Task: estimate the r2SCAN + T-matrix and Boltzmann transport result for an iron-for-silicon substitution in 4H-carborundum (space group P6_3mc) (4H phase, 1×10²⁰ cm⁻³ neutral defects on Si h sites) (remark: this method missed its lab check).
Answer: in-plane (⊥ c) lattice thermal conductivity at 300 K 260 W/mK and κph(300 K) along c 228 W/mK